First-principles data

Experiment gives Si3N4 (amorphous) a band gap of 5.0 eV (stoichiometric). With vdW-DF, we obtain for beta-Si₃N₄ (space group P6₃/m, No. 176) (initial space group P63/m) a calculated band gap Eg of 4.26 eV.